pristine α-MoO3(010), ligand transfer O* + SiF4 → O-SiF3* + F*, which hands F to a top Mo atom (originally bonded to 6 O), lateral cell area of 1.29 nm² by r2SCAN+rVV10 (remark: the slab may be too thin) -> length of the new F-Mo bond in the product 1.92 Å, length of the new Si-O bond in the product 1.63 Å